[transition-state theory on ωB97M-V//r2SCAN+rVV10] amorphous HfO₂ surface with an OH density of 6.7 nm⁻², trimethylindium adsorbed on a full inhibitor layer of aniline (bound by aniline + OH* → C6H6N* + H2O; 4.2 per nm²), less one molecule per cell,, 1.19 nm² supercell (remark: not checked against measurements; one patch of a glass that a learned potential made; with estimated vibrations): Arrhenius activation energy of molecular desorption (250 °C) = 0.76 eV, log10 of the rate constant of molecular desorption in s⁻¹ (150 °C) = 7.2, log10 of the rate constant of molecular desorption in s⁻¹ (250 °C) = 9.0, log10 of the rate constant of molecular desorption in s⁻¹ (350 °C) = 10.1